Task: estimate the LDA result for Zn3STe2 (P1) (remark: doubtful: it includes the strain energy of another functional's geometry).
Answer: formation enthalpy -0.31 eV atom⁻¹

Q: What does r2SCAN-L give for Zr6FeBi2 (P-62m)?
A: The formation enthalpy is -0.30 eV atom⁻¹.

Task: estimate the PET-OMAD-S (machine-learned potential) result for Ag2SnSSe2 (Cmc21).
Answer: formation enthalpy -0.20 eV atom⁻¹

Q: What does rVV10 give for TaNbPdS6 (Cm)?
A: The formation enthalpy is -0.95 eV atom⁻¹.